Simulation summary

According to PET-MAD-S 1.6 (machine-learned potential), ordered Cs₂NaP₀.₅As₀.₅ (P6̄m2) has a formation energy per atom of -0.41 eV atom⁻¹.
At the AM05 level, PtCuPS2 (Cmc21) (remark: doubtful: it includes the strain energy of another functional's geometry) shows a formation energy per atom of -0.46 eV atom⁻¹.